{"formula": "interstitial F in the subsurface of Si-terminated ZrSi2(021)", "case": "axes c < a < b, the most weakly bound atom of an adsorbed layer of 4.9 F atoms/nm² (3 per cell), with the others left on the surface, most stable site 2.58 to 5.16 Å deep", "xc": "rev-vdW-DF2", "height of the fluorine atom over the uppermost atoms of the pristine surface [Å]": -4.03, "distance between F and the closest Si atom [Å]": 1.77, "distance between F and the closest Zr atom [Å]": 2.19, "minimum separation between this F and the remaining F adatoms [Å]": 4.82, "Bader effective charge of F [e]": -0.94}
{"formula": "atomic fluorine incorporated interstitially just below the (100)-oriented Mo surface", "case": "1.3 F atoms/nm², most stable site 2.15 to 4.3 Å deep", "xc": "rev-vdW-DF2", "height of the fluorine atom over the uppermost atoms of the pristine surface [Å]": -4.48, "distance between F and the closest Mo atom [Å]": 2.04, "Bader effective charge of F [e]": -0.81}